When ordered Ta0.5Nb0.5WCN (No. 25) ((1,1) superlattice) is calculated with AM05, the average DOS within approximately ±0.4 eV of the Fermi level is 0.140 states/eV per atom.
When PtNiSi2 (No. 31) is calculated with DFT (PBE), the average DOS within approximately ±0.4 eV of the Fermi level is 0.272 states/eV per atom.